Formula & Space group & Case & Method & Remark & Result \\
\hline
Rb–Ru pair (neutral atoms, isolated) & - & energetically most favorable electronic state identified & scalar-relativistic r2SCAN & - & energy of the highest occupied orbital at an internuclear distance of 0.3 Å -2.31 eV; energy of the highest occupied orbital at an internuclear distance of 0.35 Å -2.35 eV; energy of the highest occupied orbital at an internuclear distance of 0.4 Å -3.33 eV; energy of the highest occupied orbital at an internuclear distance of 0.45 Å -2.40 eV; energy of the highest occupied orbital at an internuclear distance of 0.5 Å -2.57 eV; energy of the highest occupied orbital at an internuclear distance of 0.6 Å -3.10 eV \\
Cl impurity in a Σ7 [$\bar{1}$11](321) symmetric tilt boundary of FCC Cu & - & 1.05 solutes per nm² of boundary & GGA-PBEsol & the same calculation in r2SCAN missed its lab check & ΔE$_{seg}$ of the lowest-energy segregation site vs. the most stable bulk Cu site (negative = favourable) -0.93 eV \\
BOC(CH$_3$)(CHC(CH$_3$)(O))_ad → acac_ad + B_ad on ruthenium (10$\bar{1}$5) & - & acac: acetylacetonate & RPBE//rev-vdW-DF2 & - & reaction barrier measured from the adsorbed reactant 0.82 eV \\
uncovered TiN(100) compared with amorphous Al$_2$O$_3$ having an OH density of 7.2 nm⁻² & - & initial uptake of dicarbonyl(methylcyclopentadienyl)(nitrosyl)molybdenum with no inhibitor, P$_{prec}$ = 10 Pa & transition-state theory on rev-vdW-DF2//r2SCAN+rVV10 (no better than guessing on published processes) & this method missed its lab check on sticking probabilities; first steps on ideal surfaces, not a film's selectivity; one patch of a glass that a learned potential made; the slab has a lower form; this approach missed its lab check on selectivity; uptake on TiN(100) may be too high & log₁₀ of the uptake-rate ratio of TiN(100) to Al$_2$O$_3$ at 150 °C 10.3; log₁₀ of the uptake-rate ratio of TiN(100) to Al$_2$O$_3$ at 250 °C 9.2; log₁₀ of the uptake-rate ratio of TiN(100) to Al$_2$O$_3$ at 350 °C 8.6 \\
amorphous MoO3 with 4.1 OH per nm² (a model of molybdenum's native oxide) & - & bis(tert-butylimido)bis(dimethylamido)molybdenum adsorbed, 1.46 nm² cell & transition-state theory on r2SCAN+rVV10 & not checked against measurements; an electron probably moves on adsorption; one patch of a glass that a learned potential made; the adsorbed molecule is an ion & activation energy of non-dissociative desorption at 250 °C (Arrhenius) 1.52 eV; log10 A (s⁻¹), molecular desorption, 250 °C 19.8; log10[k$_{des}$,mol (s⁻¹)] at 150 °C 1.7; log10[k$_{des}$,mol (s⁻¹)] at 250 °C 5.2; log10[k$_{des}$,mol (s⁻¹)] at 350 °C 7.5; log10[k$_{des}$,mol (s⁻¹)] at 450 °C 9.1 \\
the gas-phase reaction SiCl2(CH3)2 → C2H6 + SiCl2 & - & - & CCSD(T)//PBE0-D3(BJ) & not checked against measurements & enthalpy of reaction at 298 K 213.5 kJ mol⁻¹ \\
4H-SiC & P63mc & B on C's site next to a vacancy of C, 4H polytype, charge 0, spin 1/2, on the quasi-cubic site of C and the quasi-cubic site of C, about C1 symmetry, nucleus: C with 4 Si at 1.86 to 1.90 Å, 1.86 Å from the atom with the most spin & r2SCAN on HSE06 geometries & - & Voronoi atomic spin population ρ 0.031 electrons \\
CdTe & F$\bar{4}$3m, No. 216 & under [110] uniaxial tensile stress & r²SCAN & - & tensile Cauchy stress σ at a strain of 1% 0.39 GPa; tensile Cauchy stress σ at a strain of 2.5% 0.96 GPa; tensile Cauchy stress σ at a strain of 5% 1.84 GPa; tensile Cauchy stress σ at a strain of 7.5% 2.61 GPa; tensile Cauchy stress σ at a strain of 10% 3.28 GPa; tensile Cauchy stress σ at a strain of 12.5% 3.85 GPa \\